DFT results

NbRuRhGe (I$\bar{4}$m2, tetragonal) was studied in DFT-r2SCAN, where its ε$_2$ at 3 eV excluding the intraband (Drude) term equals 28 and its ε$_2$ at 5 eV excluding the intraband (Drude) term equals 12.
Pt$_3$Cu$_2$Ag (P$\bar{3}$m1, trigonal) was studied in DFT-r2SCAN, where its ε$_2$ at 0.5 eV excluding the intraband (Drude) term equals 51, its ε$_2$ at 0.75 eV excluding the intraband (Drude) term equals 45, its ε$_2$ at 1 eV excluding the intraband (Drude) term equals 37, its ε$_2$ at 1.25 eV excluding the intraband (Drude) term equals 26, its ε$_2$ at 1.5 eV excluding the intraband (Drude) term equals 20 and its ε$_2$ at 2 eV excluding the intraband (Drude) term equals 16.
Y$_2$Fe$_3$Ru (P6$_3$/mmc, hexagonal) was studied in DFT-r2SCAN, where its ε$_2$ at 0.5 eV excluding the intraband (Drude) term equals 58, its ε$_2$ at 0.75 eV excluding the intraband (Drude) term equals 60, its ε$_2$ at 1 eV excluding the intraband (Drude) term equals 50, its ε$_2$ at 1.25 eV excluding the intraband (Drude) term equals 34, its ε$_2$ at 1.5 eV excluding the intraband (Drude) term equals 30 and its ε$_2$ at 2 eV excluding the intraband (Drude) term equals 20.
Within DFT-r2SCAN, Sr$_4$ZnSi$_3$ (Pmm2, orthorhombic) is found to have an ε$_2$ at 3 eV excluding the intraband (Drude) term of 11 and an ε$_2$ at 5 eV excluding the intraband (Drude) term of 6.1.